Simulation summary

r2SCAN meta-GGA predicts that Zr3GaN5 (Cmcm) has a formation energy of -1.40 eV per atom.